Relaxed structures from a DFT study of Rh(acac)(cod) adsorbed on Rh(111) precovered with 23.5 B per nm²

They can include metastable forms and reference structures, such as a clean host or a free molecule. Learned potentials proposed many of the starting structures, and made any amorphous part.

A slab (B37Rh100), relaxed in rev-vdW-DF2 with the first 50 atoms held:
137
Lattice="13.4753 0 0 -6.7377 11.67 0 0 0 27.5" pbc="T T F"
Rh 0 1.556 6
Rh 2.695 1.556 6
Rh 5.39 1.556 6
Rh 8.085 1.556 6
Rh 10.78 1.556 6
Rh -1.347 3.89 6
Rh 1.348 3.89 6
Rh 4.043 3.89 6
Rh 6.738 3.89 6
Rh 9.433 3.89 6
Rh -2.695 6.224 6
Rh 0 6.224 6
Rh 2.695 6.224 6
Rh 5.39 6.224 6
Rh 8.085 6.224 6
Rh -4.043 8.558 6
Rh -1.347 8.558 6
Rh 1.348 8.558 6
Rh 4.043 8.558 6
Rh 6.738 8.558 6
Rh -5.39 10.892 6
Rh -2.695 10.892 6
Rh 0 10.892 6
Rh 2.695 10.892 6
Rh 5.39 10.892 6
Rh 1.348 0.778 8.2
Rh 4.043 0.778 8.2
Rh 6.738 0.778 8.2
Rh 9.433 0.778 8.2
Rh 12.128 0.778 8.2
Rh 0 3.112 8.2
Rh 2.695 3.112 8.2
Rh 5.39 3.112 8.2
Rh 8.085 3.112 8.2
Rh 10.78 3.112 8.2
Rh -1.347 5.446 8.2
Rh 1.348 5.446 8.2
Rh 4.043 5.446 8.2
Rh 6.738 5.446 8.2
Rh 9.433 5.446 8.2
Rh -2.695 7.78 8.2
Rh 0 7.78 8.2
Rh 2.695 7.78 8.2
Rh 5.39 7.78 8.2
Rh 8.085 7.78 8.2
Rh -4.043 10.114 8.2
Rh -1.347 10.114 8.2
Rh 1.348 10.114 8.2
Rh 4.043 10.114 8.2
Rh 6.738 10.114 8.2
Rh 6.758 2.336 10.329
Rh -5.381 9.329 10.33
Rh 0 9.343 10.336
Rh 6.723 11.641 10.342
Rh 2.693 0.003 10.421
Rh 5.375 0.006 10.353
Rh 8.088 0.003 10.373
Rh 10.778 0.006 10.401
Rh -1.335 2.338 10.358
Rh 4.031 2.343 10.361
Rh 9.443 2.334 10.383
Rh 1.353 2.35 10.368
Rh -0.003 4.671 10.387
Rh 2.696 4.667 10.368
Rh 5.387 4.663 10.4
Rh 8.075 4.667 10.37
Rh 10.777 4.668 10.373
Rh -1.364 7.014 10.364
Rh 1.334 7.012 10.363
Rh 4.044 6.997 10.376
Rh 6.722 6.998 10.36
Rh 9.429 6.989 10.383
Rh -2.676 9.345 10.399
Rh 2.695 9.345 10.365
Rh 5.388 9.334 10.357
Rh 0.058 1.469 12.469
Rh 5.382 1.591 12.487
Rh 8.084 1.637 12.606
Rh 4.029 3.909 12.626
Rh 9.402 3.869 12.605
Rh 0.01 6.199 12.554
Rh 8.07 6.197 12.573
Rh 2.71 6.266 12.59
Rh -4.04 8.523 12.564
Rh 3.992 8.529 12.575
Rh 6.722 8.523 12.591
Rh 1.372 8.579 12.603
Rh -5.463 10.809 12.621
Rh -0.067 10.996 12.563
Rh 10.8 1.602 12.705
Rh -1.326 3.876 12.749
Rh 6.728 3.897 12.654
Rh -1.344 8.575 12.725
Rh 5.38 10.84 12.722
Rh 1.338 3.89 12.787
Rh 5.347 6.205 12.789
Rh -2.724 6.266 12.789
Rh 2.661 10.977 12.831
Rh 2.689 1.508 12.906
Rh -2.766 10.839 12.899
B -0.944 2.348 14.025
B -0.022 9.536 13.994
B 4.325 0.722 14.093
B 10.677 4.538 14.111
B 6.899 0.762 14.232
B 2.748 4.9 14.214
B 1.306 5.707 14.178
B -5.256 9.152 14.164
B 9.173 5.231 14.264
B -1.342 5.357 14.291
B 5.574 7.918 14.329
B 2.904 9.395 14.278
B 11.831 0.625 14.373
B 0.973 2.302 14.409
B 6.302 4.866 14.444
B 4.672 9.243 14.439
B 1.037 10.809 14.383
B 1.353 0.48 14.473
B 8.547 0.685 14.5
B 10.137 0.674 14.522
B 4.086 2.368 14.479
B 2.427 3.063 14.547
B -1.421 7.125 14.498
B 7.433 7.717 14.531
B 0.237 7.88 14.461
B -2.612 8.189 14.467
B -3.537 9.475 14.511
B -4.485 10.8 14.51
B 4.153 10.79 14.454
B 5.626 1.699 14.743
B 5.456 3.426 14.744
B 6.288 6.502 14.729
B 7.865 6.04 14.755
B 1.352 9.117 14.837
B -0.136 1.158 14.851
B 3.838 3.942 14.921
B -0.057 6.274 14.87
